First-principles data

* Cd₄Zn₂S₅Te in P3m1, no. 156, under 0.5 GPa: GGA-PBE a-axis lattice constant 4.153 Å, lattice parameter c 20.35 Å, theoretical density 4.744 g/cm³, mean NN distance 2.480 Å, shortest Zn nearest-neighbour distance 2.334 Å, first-shell Zn bond distance (max.) 2.606 Å
* Fe₂MnPt₃Ni₂ in Cmmm, no. 65: WC density of states within about 0.2 eV of the Fermi energy 0.934 states/eV per atom, degree of spin polarisation around EF -28.43 %, max. atomic spin moment ms 3.146 μB
* Na₂Hf₃Cl₈ in R3m, no. 160: PET-MAD-S 1.6 (machine-learned potential) lowest optical phonon frequency at Γ (imaginary shown as negative) 84.07 cm-1
* Li2TaSbO6 in R3: PET-OMat-S (machine-learned potential) (remark: without LO-TO splitting) highest phonon wavenumber at q = 0 (without LO–TO splitting) 830 cm-1
* Re₃MoO₁₂ in I4mm, no. 107, under 6 GPa: GGA-PBEsol a-axis lattice constant 7.447 Å, lattice parameter c 7.449 Å, theoretical density 6.805 g/cm³, mean NN distance 1.852 Å, mean first-shell distance at the Re site 1.856 Å
* KLaTi₂O₆ in Amm2, no. 38, +3.6% [001]/[100] shear strain: GGA-PBEsol conduction-band effective mass 0.99 m_0
* ScYN₂ in C2/m, no. 12: PET-OMat-S (machine-learned potential) (remark: without LO-TO splitting) highest phonon wavenumber at q = 0 (without LO–TO splitting) 594 cm-1
* ScHfCu₂ in P4/mmm, no. 123, uniaxially strained by +0.5% along [100]: GGA-PBEsol atomic volume 16 Å³ per atom
* CaMg4Y in P-6m2: PET-OMat-S (machine-learned potential) C44 17.04 GPa
* 1T-tantalum diselenide, +2% equibiaxial strain in (0001), other strain components zero: optB88-vdW density of states within about 0.2 eV of the Fermi energy 0.663 states/eV per atom, ⟨vF⟩ 4.170 10⁵ m/s, ΔE vs. the undeformed cell 9.140 meV atom⁻¹, half-trace of the in-plane stress tensor (compression negative) 2.928 GPa
* K2TaVO6 in Amm2: GGA-PBEsol (remark: doubtful) hole conductivity effective mass (directional harmonic mean) 1.579 m_0
* NiCo2Se4 in Fd-3m: GGA-PBEsol atomic volume 16 Å³ per atom